DFT results

At the DFT-r2SCAN level, URh3B in Pm-3m, No. 221 shows an electronic DOS at the Fermi energy of 0.77 per eV per atom.

According to DFT-r2SCAN, Ba$_8$Au$_4$Zn in C2/m has an EFG V$_{zz}$ (Zn) of -2.25 ×10²¹ V/m², a zinc electric field gradient (EFG) asymmetry parameter of 0.99, a magnitude of e²qQ/h at the Zn site of 6.63 MHz and a max. NQR freq. (Zn) of 1.76 MHz.

At the DFT-r2SCAN level, Pr$_5$Ga$_3$ in I4/mcm shows a Bader volume averaged over Pr sites of 25.9 Å³ and a Bader volume averaged over Ga sites of 32.8 Å³.

According to DFT-r2SCAN, Y$_3$Ag$_2$Al$_4$ in C2/m has an interband ε$_2$ at 3 eV of 12 and an interband ε$_2$ at 5 eV of 7.6.

At the DFT-r2SCAN level, LaMg$_4$Ni$_2$ in Cmmm shows an enthalpy of formation of -0.11 eV/atom.

According to r2SCAN+rVV10, P$_2$Te$_4$O$_{13}$ in P2$_1$/c has an enthalpy of formation of -1.60 eV/atom. When Te8O10(PO4)4 (phase not stated) is measured, the formation enthalpy is -5844 kJ/mol (298 K).

At the DFT-r2SCAN level, Pb$_2$YSbO$_6$ in Fm$\bar{3}$m shows a max. NQR freq. (O) of 0.851 MHz.

At the r2SCAN + SOC level, ZnBeSe$_2$ in I$\bar{4}$2d shows a spin-orbit split-off energy of 0.40 eV, a valence-band spin splitting Δ$_v$ of 1 meV, a spin-splitting parameter α of the valence band of 0.07 eV Å and a conduction-band spin splitting of 0.00 meV.

At the DFT-HSE06 level, SmF3 in Pnma (remark: 4f levels left out) shows a calculated energy gap of 10.19 eV.

According to DFT-r2SCAN, Sr$_2$SmNbO$_6$ in P2$_1$/c has a magnitude of e²qQ/h at the Nb site of 13.2 MHz and a max. NQR freq. (Nb) of 2.10 MHz.

At the DFT-r2SCAN level, Ag2Zn7 in Cmcm shows an orbital-resolved DOS at E$_F$ for Ag 4d (eV⁻¹ per Ag atom) of 0.028 and an orbital-resolved DOS at E$_F$ for Zn 3d (eV⁻¹ per Zn atom) of 0.004.

According to r2SCAN+rVV10, BiAsO$_3$ in P2$_1$/m has a calculated lowest direct bandgap including spin-orbit interaction of 2.73 eV.

According to r2SCAN+U+rVV10, CoBr2·4H2O in P21/c has a K/G of 1.94, a compressional wave velocity of 3.40 km s⁻¹, a transverse sound velocity of 1.88 km s⁻¹, an average elastic wave velocity v$_m$ of 2.10 km s⁻¹, a T$_{Debye}$ of 278 K and a theoretical minimum κ$_L$ of 0.79 W/(m·K).

According to DFT-r2SCAN, LaNiCuGe$_2$ in P4/nmm has an unscreened Drude plasma frequency ħω_p of 4.94 eV, an unscreened plasma energy (minimum over polarisation directions) of 3.85 eV, an energy of the lowest-lying plasmon of 15.14 eV, a plasmonic FOM (−Re ε/Im ε) at 633 nm of 0.09, a solar absorptance α$_s$ (opaque) of 45 % and a luminous transmittance of a 10 nm thick film of 37 %.

At the DFT-r2SCAN level, La$_2$Rh$_4$Sn$_3$Sb in P$\bar{4}$m2 shows a single-crystal elastic constant C11 of 167 GPa, a single-crystal elastic constant C12 of 80.5 GPa, a single-crystal elastic constant C13 of 108 GPa, a single-crystal elastic constant C33 of 157 GPa, a single-crystal elastic constant C44 of 37.0 GPa and a single-crystal elastic constant C66 of 29.0 GPa.

According to DFT-HSE06, AmIF in P4/nmm has a calculated minimum direct band gap of 2.73 eV.

At the r2SCAN+rVV10 level, C$_{16}$H$_{48}$Si$_8$ in P$\bar{1}$ shows a Bader volume averaged over Si sites of 13.5 Å³, a Bader volume averaged over C sites of 14.4 Å³ and a Bader volume averaged over H sites of 7.4 Å³.

According to DFT-r2SCAN, Ag$_5$Au$_5$Al$_2$ in C2/m has an Ag 4d electron count per atom (filled states) of 9.8, an occupied Ag 4d band centre relative to E$_F$ of -4.82 eV, an Au 5d electron count per atom (filled states) of 9.7, an occupied Au 5d band centre relative to E$_F$ of -4.92 eV, an Al 3p electron count per atom (filled states) of 2.5 and an occupied Al 3p band centre relative to E$_F$ of -4.27 eV.

According to r2SCAN+rVV10, Sc$_{12}$Ir$_3$Br$_{16}$ in P$\bar{1}$ has an orbital-resolved DOS at E$_F$ for Sc 3d (eV⁻¹ per Sc atom) of 0.53, an orbital-resolved DOS at E$_F$ for Ir 5d (eV⁻¹ per Ir atom) of 0.013 and an orbital-resolved DOS at E$_F$ for Br 4p (eV⁻¹ per Br atom) of 0.043.

At the r2SCAN+U level, CuMn$_2$O$_5$ in Cc shows a single-crystal elastic constant C44 of 96.1 GPa, a single-crystal elastic constant C55 of 89.6 GPa, a single-crystal elastic constant C66 of 95.5 GPa, a single-crystal elastic constant C15 of 25.9 GPa, a single-crystal elastic constant C25 of 12.9 GPa and a single-crystal elastic constant C35 of -5.9 GPa.

According to DFT-r2SCAN, Sc$_3$Hf$_3$FeTe$_2$ in Amm2 has a resistivity × MFP, worst axis of 47.7 ×10⁻¹⁶ Ω m² and a degree of spin polarization of the current of 44 %.

According to DFT-r2SCAN, ZrAu$_3$Al$_2$ in P6$_3$/mmc has a G-modulus of 41.6 GPa, a Young's modulus of 114 GPa, a Poisson's coefficient ν of 0.37, a theoretical density of 11.6 g/cm^3, an inverse volume compressibility of 139 GPa and a universal elastic anisotropy index of 0.16.

At the DFT-r2SCAN level, Sc$_{12}$Pt$_6$Bi in Im$\bar{3}$ shows an ε$_1$ at 633 nm of 1.1 and an imaginary permittivity ε″ at 633 nm of 17.

At the DFT-r2SCAN level, LaY$_2$Mg$_5$ in I4/mmm shows a site-projected magnetic moment of La of -0.05 μ_B and a site-projected magnetic moment of Y of 0.13 μ_B.

At the r2SCAN+U level, CrSiO3 in C2/c, No. 15 shows a Bader volume averaged over Cr sites of 10.9 Å³, a Bader volume averaged over Si sites of 2.8 Å³ and a Bader volume averaged over O sites of 14.6 Å³.

According to r2SCAN+rVV10, C$_{16}$H$_{13}$BrN$_2$O$_4$S in P$\bar{1}$ has a mean atomic volume of 10.2 Å³ per atom.

According to DFT-r2SCAN, Ti2Co3Ge2 in R3m has a volume-normalised absorption cross-section of a small spherical particle in water over 400–700 nm of 7.6 μm²/μm³ and a volume-normalised absorption cross-section of a small spherical particle in water over 700–1350 nm of 2.2 μm²/μm³.

At the DFT-r2SCAN level, CuAg$_4$Ga$_7$ in P$\bar{3}$m1 shows a Drude plasma frequency of 7.38 eV, an RMS Fermi velocity of 10.5 ×10⁵ m/s, an interconnect figure of merit ρλ of 9.94 ×10⁻¹⁶ Ω m², a minimum unscreened plasma frequency of 5.81 eV, a largest principal plasma frequency of 8.05 eV and a ρλ product along the best axis of 8.43 ×10⁻¹⁶ Ω m².

According to DFT-r2SCAN, Co2PdPt3 in P-3m1 has a modulus of the Co atomic spin moment with SO coupling of 2.18 μ_B, a modulus of the Pd atomic spin moment with SO coupling of 0.17 μ_B and a modulus of the Pt atomic spin moment with SO coupling of 0.23 μ_B.

According to r2SCAN+rVV10, Y2SiBr2 in P-3m1 has a m$_e$* (DOS) of 1.1 m_0, a conduction band effective density of states N$_c$ at 300 K of 2.7e+19 per cm³, a CB1–CB2 separation of 2.53 eV, a hole effective mass m$_p$* of 1.1 m_0, a density of states effective mass of holes of 2.4 m_0 and an effective density of states for holes at T = 300 K of 9.6e+19 per cm³.

At the DFT-r2SCAN level, TaNiB in P2$_1$/m shows a mean Bader charge on tantalum atoms of 1.49 e, a mean Bader charge on nickel atoms of -0.36 e and a mean Bader charge on boron atoms of -1.12 e.

At the DFT-r2SCAN level, Sc$_2$PtGa$_3$ in Fmmm shows an enthalpy of formation of -0.88 eV/atom.